Task: estimate the r²SCAN+rVV10 result for AlMnZr (Amm2, orthorhombic).
Answer: E_form -0.4 eV per atom